First-principles data

1. PbBiCuFe2S6 [No. 8], transition: Néel: r2SCAN fit to orders mean-field T_N from exchange constants fitted to magnetic orderings 1685 K, θCW (fit to energies of magnetic configurations) -1605 K, magnon band width W_mag (fit to spin configurations) 194 meV, magnon velocity from energy mapping 73.8 km s⁻¹
2. NaMn2AsSe [No. 107], transition: Néel: r2SCAN fit to orders, mean field mean-field T_N from exchange constants fitted to magnetic orderings 1571 K
3. CaCrSb [No. 129], transition: Néel: r2SCAN+rVV10 fit to orders, mean field mean-field T_N from exchange constants fitted to magnetic orderings 1534 K
4. RbCoO2 [Pna21], transition: Néel: r2SCAN+U fit to orders mean-field T_N from exchange constants fitted to magnetic orderings 1086 K, θCW (fit to energies of magnetic configurations) -1180 K, magnon band width W_mag (fit to spin configurations) 139 meV, magnon velocity from energy mapping 43.4 km s⁻¹
5. RuVO2F6 [P21], transition: Néel: r2SCAN+U fit to orders, mean field mean-field T_N from exchange constants fitted to magnetic orderings 889 K
6. rutile-type PdF2 [P42/mnm], transition: Néel: r2SCAN fit to orders mean-field T_N from exchange constants fitted to magnetic orderings 419 K, θCW (fit to energies of magnetic configurations) -589 K, magnon band width W_mag (fit to spin configurations) 125 meV, magnon velocity from energy mapping 45.6 km s⁻¹
7. Mn2F5 [No. 12], transition: Néel: PBE+U fit to orders, mean field mean-field T_N from exchange constants fitted to magnetic orderings 301 K
8. SrMnCl4 [No. 88]: r2SCAN+U+rVV10 fit to orders, mean field mean-field T_N from exchange constants fitted to magnetic orderings 9 K
9. CoCl2·2H2O [No. 71], transition: Néel: r2SCAN fit to orders, mean field mean-field T_N from exchange constants fitted to magnetic orderings 370 K
10. SrMnAsF [No. 129], transition: Néel: r2SCAN+rVV10 fit to orders, mean field mean-field T_N from exchange constants fitted to magnetic orderings 1505 K
11. Rb2NiCoCl6 [No. 123], transition: Néel: r2SCAN+U+rVV10 fit to orders mean-field T_N from exchange constants fitted to magnetic orderings 410 K, θCW (fit to energies of magnetic configurations) -430 K, magnon band width W_mag (fit to spin configurations) 127 meV, magnon velocity from energy mapping 33.3 km s⁻¹
12. KNiAuF6 [No. 119], transition: Néel: r2SCAN+U fit to orders mean-field T_N from exchange constants fitted to magnetic orderings 89 K, θCW (fit to energies of magnetic configurations) -168 K, magnon band width W_mag (fit to spin configurations) 33 meV, magnon velocity from energy mapping 28.3 km s⁻¹
13. NaFePdF6 [No. 149], transition: Néel: r2SCAN+U fit to orders, mean field mean-field T_N from exchange constants fitted to magnetic orderings 23 K
14. CsFe2F7 [No. 26], transition: Néel: r2SCAN+U fit to orders, mean field mean-field T_N from exchange constants fitted to magnetic orderings 475 K
15. Li2FeO3 [No. 5], transition: Néel: r2SCAN+U fit to orders, mean field mean-field T_N from exchange constants fitted to magnetic orderings 56 K
16. CrF3 (chromium(III) fluoride) [No. 167], transition: Néel: r2SCAN+U fit to orders mean-field T_N from exchange constants fitted to magnetic orderings 31 K, θCW (fit to energies of magnetic configurations) -24 K, magnon band width W_mag (fit to spin configurations) 6 meV, magnon velocity from energy mapping 1.8 km s⁻¹; vs lab value: Curie-Weiss temperature -124 K